At the r²SCAN level, the Y3InS (100) surface (space group No. 63) (thickness t = 3.9 Å) shows a N(E) within ~0.2 eV of EF of 1.011 states/eV per atom.